DFT results

[HISS] monoclinic HfO2, F replacing O neighboring a missing O atom, O sites: CN = 4 to Hf, d_avg = 2.20 Å, and CN = 3 to Hf, d_avg = 2.08 Å, M = 1 μB (q = 0), 0 μB (q = -1) (remark: such values missed their lab check): lattice relaxation energy in charge state 0, starting from the relaxed structure of charge state -1 = 0.78 eV, Huang-Rhys parameter for charge state 0, from the relaxed geometry of charge state -1 = 21, effective phonon energy ħΩ in charge state 0, along the 0/-1 configuration coordinate = 29 meV, lattice relaxation energy in charge state -1, starting from the relaxed structure of charge state 0 = 0.70 eV, Huang-Rhys parameter for charge state -1, from the relaxed geometry of charge state 0 = 18, effective phonon energy ħΩ in charge state -1, along the 0/-1 configuration coordinate = 28 meV